[r2SCAN] Ni2PtCl6 (P-3m1): volume = 21.8 Å³/atom
[r2SCAN] RhVO4 (rhodium vanadate) (Cmmm): largest atomic moment = 0.39 μB, magnetisation = 0.04 T, size of the spin polarisation at Fermi level = 56 %, lead of parallel spins over the best other order = 6 meV per magnetic atom
[r²SCAN+U] MgMnF6 (R-3): density = 3.43 g/cm³, energy above competing phases = -94 meV/atom [observed: density = 3.39 g/cm³ (LiSbF6 type, X-ray density)]
[r²SCAN+rVV10] KHPO3F (P21): density = 2.45 g/cm³, energy above competing phases = 15 meV/atom, cohesive energy = 4.62 eV/atom